sodium scandium indium chloride (NaScIn2Cl6) [R3], Hg_In (site 2 of 2), 1 out of 8
functional: HLE17
net magnetic moment of the simulation cell (spin only): 1 μ_B
largest on-site spin moment: 0.483 μ_B